crystal	symmetry	case	method	shear elastic modulus [GPa]	modulus of elasticity in tension [GPa]
Ca2Mg2As2O	I4/mmm	-	DFT (r2SCAN)	55	130
Ca6Al7O16	I-43d	-	DFT (r2SCAN)	54	138
half-Heusler MnNiSb	F-43m	-	DFT (r2SCAN)	57	145
monoclinic CoP2O7	P21/c, #14	-	r2SCAN+U	52	131
Sc3Ni2In3	P-62m	-	DFT (r2SCAN)	47	121
rhombohedral magnesium hexafluorostannate (MgSnF6)	R-3, #148	nonmagnetic calculation	DFT (r2SCAN)	32.1	65.8
monoclinic Sn2SeS	P21/m, #11	-	r2SCAN+rVV10	20	51
trigonal HfSeS	P3m1, #156	-	r2SCAN+rVV10	26	63
CsAlS2	C2/c	-	r2SCAN+rVV10	9	24
Ta2GaC MAX phase	P63/mmc, #194	-	DFT (r2SCAN)	121.9	307
orthorhombic TaNiAs	Pnma, #62	-	DFT-LDA	81	219
cubic SnSb3	Im-3m, #229	-	r2SCAN+rVV10	36	90
hexagonal Dy2Mn12P7	P-6, #174	-	DFT (r2SCAN)	78	181
cubic AgCr2Te4	Fd-3m, #227	-	DFT (r2SCAN)	13	37
orthorhombic Al4SnO7	Pmn21, #31	-	DFT (r2SCAN)	37	91
monoclinic Zn2MnTa2O8	C2/c, #15	-	r2SCAN+U	52	140
Li3FeV4O12	P1	-	r2SCAN+U	31	80
cubic Sc4Sb3	I-43d, #220	-	r2SCAN+rVV10	42	107
AgMg2InS4	Pmn21	-	r2SCAN+rVV10	17	46
Ag2PbCdTe3S	Cm	-	r2SCAN+rVV10	11	30
rhombohedral ScZr3N4	R-3m, #166	-	DFT (r2SCAN)	163	401
orthorhombic Y2Pt8B	Amm2, #38	-	DFT (r2SCAN)	61	165
IrSi2	Fm-3m	-	DFT (r2SCAN)	28	81
SmPtGe2	Immm	-	DFT (r2SCAN)	63	161